Computed values

At the r²SCAN+D3(BJ) level, Cu₄Sb₄Se₃STe₄ (space group Pm, no. 6) (-1% (001) biaxial strain) shows an energy relative to the unstrained cell of 1.861 meV/atom and a mean in-plane stress, positive in tension of -1.091 GPa.
According to WC, BaSrIrO₄ (space group Cmmm, no. 65) (remark: doubtful: the cells may be in different spin or electronic states, so their differences needn't come from the stated change) has a density of states within about 0.4 eV of the Fermi level of 0.468 states/eV per atom.
At the r2SCAN level, Ti₂Co₄CuRh (space group P4/mmm, no. 123) (under 7.5 GPa) (remark: doubtful) shows a net moment of 0.46 μB per atom.
At the PET-MAD-S 1.6 (machine-learned potential) level, MgZn₃W₄Se₁₆ (space group C2, no. 5) (remark: without LO-TO splitting) shows a top optical phonon of 304 cm⁻¹.